Simulation summary

SiO2 on Si(001) (model 2), Si atom (bonded to 1 H at 1.48 Å, 2 O at 1.64 to 1.65 Å and 1 Si at 2.45 Å; 0.9 Å into the amorphous SiO2 from the interface) in a stack; r2SCAN ΔSCF on HSE06 geometries (remark: atoms' shifts narrowly missed their lab check; one small model of the interface; the frozen core made Si's shifts 12% too large in test molecules; includes this model's interface dipole); core-level Si 2p binding-energy shift (relative to the mean line inside the Si): 2.41 eV
dissociation NiCl* → Ni* + Cl* on Ni/Si-terminated NiSi(111); RPBE//rev-vdW-DF2 (remark: this method puts whole depositions too far uphill); reaction energy (each species adsorbed separately): -0.22 eV
Rh (Fm-3m, no. 225), boron interstitial defect, preferred site, B with 6 Rh nearest neighbors, B2H6 as B source and H2 as by-product; RPBE on rescaled r2SCAN geometries (remark: the same calculation in r2SCAN missed its lab check on heats of solution); solution energy (without zero-point energy): -0.21 eV; solution energy (with zero-point energy from r2SCAN): -0.52 eV
encounter complex in the gas-phase protolytic reaction of AlCl3 with H2O2 yielding Al(OOH)Cl2 and HCl, singlet spin state; ωB97X-D3(BJ); entropy at 298 K and 1 bar relative to the separated reactants: -150.8 J/(mol K); total Hirshfeld charge on the first reactant's atoms: -0.23 e